DFT results

cubic Rh [No. 225], suspended (100)-oriented film, 1.71 nm in thickness,, thickness of 9 atomic planes by PBEsol on rescaled r²SCAN geometries (remark: not checked against measurements) => per-atom excess energy E$_{exc}$ vs. bulk (0 K) 0.277 eV/atom, surface excess energy based on nominal area at 0 K 2.80 J m⁻²
cubic RuSi [No. 221], freestanding nanowire (growth direction [110], diameter 0.78 nm), 16-atom Ru$_{8}$Si$_{8}$ repeat unit by PBEsol on rescaled r²SCAN geometries (remark: not checked against measurements) => per-atom excess energy E$_{exc}$ vs. bulk (0 K) 1.063 eV/atom, surface excess energy based on nominal area at 0 K 2.70 J m⁻²
Ir [Fm-3m], free-standing 0.39 nm thick (100) film, 2 atomic layers by r2SCAN (remark: not checked against measurements; the relaxation wasn't fully converged; magnetic here, unlike the bulk, perhaps spuriously) => per-atom excess energy E$_{exc}$ vs. bulk (0 K) 1.429 eV/atom, surface excess energy based on nominal area at 0 K 3.08 J m⁻²
cubic RuAl [No. 221], freestanding nanowire (growth direction [100], diameter 1.47 nm), 38-atom Al$_{19}$Ru$_{19}$ repeat unit by RPBE on rescaled r²SCAN geometries (remark: not checked against measurements) => per-atom excess energy E$_{exc}$ vs. bulk (0 K) 0.531 eV/atom, surface excess energy based on nominal area at 0 K 2.30 J m⁻²
hexagonal Os [No. 194], suspended (0001)-oriented film, 0.22 nm in thickness,, 1 monolayer by PBEsol on rescaled r²SCAN geometries (remark: not checked against measurements; the relaxation wasn't fully converged) => per-atom excess energy E$_{exc}$ vs. bulk (0 K) 3.192 eV/atom, surface excess energy based on nominal area at 0 K 3.96 J m⁻²
cubic Ta [No. 229], suspended (100)-oriented film, 2.98 nm in thickness,, thickness of 18 atomic planes by PBEsol on rescaled r²SCAN geometries (remark: not checked against measurements) => per-atom excess energy E$_{exc}$ vs. bulk (0 K) 0.206 eV/atom, surface excess energy based on nominal area at 0 K 2.75 J m⁻²
cubic RhAl [No. 221], freestanding nanowire (growth direction [110], diameter 0.49 nm), 6-atom Al$_{3}$Rh$_{3}$ repeat unit by r2SCAN (remark: not checked against measurements) => per-atom excess energy E$_{exc}$ vs. bulk (0 K) 1.756 eV/atom, surface excess energy based on nominal area at 0 K 2.61 J m⁻²
CoSi2 [Fm-3m], free-standing 0.6 nm diameter [100] nanowire, 12 atoms per repeat, as Co4Si8 by RPBE on rescaled r²SCAN geometries (remark: not checked against measurements; partly reconstructed from the ideal cut) => per-atom excess energy E$_{exc}$ vs. bulk (0 K) 0.912 eV/atom, surface excess energy based on nominal area at 0 K 1.71 J m⁻²
cubic Au [No. 225], suspended (111)-oriented film, 2.38 nm in thickness,, thickness of 10 atomic planes by r2SCAN (remark: not checked against measurements) => per-atom excess energy E$_{exc}$ vs. bulk (0 K) 0.080 eV/atom, surface excess energy based on nominal area at 0 K 0.87 J m⁻²
orthorhombic NiSi [No. 62], suspended (100)-oriented film, 0.51 nm in thickness,, 8 atomic layers thick, Si surface and Ni subsurface layers on each side, 0.87 Å apart before relaxation by PBEsol on rescaled r²SCAN geometries (remark: not checked against measurements) => per-atom excess energy E$_{exc}$ vs. bulk (0 K) 0.695 eV/atom, surface excess energy based on nominal area at 0 K 2.41 J m⁻²
cubic Al$_{3}$Sc [No. 221], suspended (110)-oriented film, 0.72 nm in thickness,, 5 atomic layers, symmetric Al termination by PBEsol on rescaled r²SCAN geometries (remark: not checked against measurements) => per-atom excess energy E$_{exc}$ vs. bulk (0 K, extra atoms vs. Al metal) 0.426 eV/atom, excess energy normalised by nominal surface area (T = 0 K, extra atoms referred to aluminum metal) 1.45 J m⁻²
cubic Nb [No. 229], freestanding nanowire (growth direction [110], diameter 0.63 nm), 8 atoms per period by RPBE on rescaled r²SCAN geometries (remark: not checked against measurements) => per-atom excess energy E$_{exc}$ vs. bulk (0 K) 1.605 eV/atom, surface excess energy based on nominal area at 0 K 2.19 J m⁻²
tetragonal NbAs [No. 109], freestanding nanowire (growth direction [110], diameter 0.43 nm), 4-atom Nb$_{2}$As$_{2}$ repeat unit by PBEsol on rescaled r²SCAN geometries (remark: not checked against measurements) => per-atom excess energy E$_{exc}$ vs. bulk (0 K) 1.956 eV/atom, surface excess energy based on nominal area at 0 K 1.93 J m⁻²
Al3Ti [I4/mmm], free-standing 0.65 nm diameter [100] nanowire, D022 structure, 8 atoms per repeat, as Al6Ti2 by RPBE on rescaled r²SCAN geometries (remark: not checked against measurements) => per-atom excess energy E$_{exc}$ vs. bulk (0 K) 1.094 eV/atom, surface excess energy based on nominal area at 0 K 1.76 J m⁻²
cubic Cu [No. 225], suspended (110)-oriented film, 0.76 nm in thickness,, thickness of 6 atomic planes by r2SCAN (remark: not checked against measurements) => per-atom excess energy E$_{exc}$ vs. bulk (0 K) 0.342 eV/atom, surface excess energy based on nominal area at 0 K 1.82 J m⁻²
orthorhombic PtSi [No. 62], suspended (100)-oriented film, 0.56 nm in thickness,, 8 atomic layers thick, Si surface and Pt subsurface layers on each side, 0.96 Å apart before relaxation by PBEsol on rescaled r²SCAN geometries (remark: not checked against measurements) => per-atom excess energy E$_{exc}$ vs. bulk (0 K) 0.579 eV/atom, surface excess energy based on nominal area at 0 K 1.74 J m⁻²
Ru [P63/mmc], free-standing 0.95 nm thick (11-20) film, 7 atomic layers by RPBE on rescaled r²SCAN geometries (remark: not checked against measurements) => per-atom excess energy E$_{exc}$ vs. bulk (0 K) 0.572 eV/atom, surface excess energy based on nominal area at 0 K 3.14 J m⁻²
hexagonal Co [No. 194], freestanding nanowire (growth direction [10-10], diameter 0.86 nm), 24 atoms per period by r²SCAN on rescaled PBEsol geometries (remark: not checked against measurements) => per-atom excess energy E$_{exc}$ vs. bulk (0 K) 0.828 eV/atom, surface excess energy based on nominal area at 0 K 2.72 J m⁻²
cubic IrAl [No. 221], suspended (110)-oriented film, 0.64 nm in thickness,, thickness of 3 atomic planes by PBEsol on rescaled r²SCAN geometries (remark: not checked against measurements) => per-atom excess energy E$_{exc}$ vs. bulk (0 K) 0.591 eV/atom, surface excess energy based on nominal area at 0 K 2.25 J m⁻²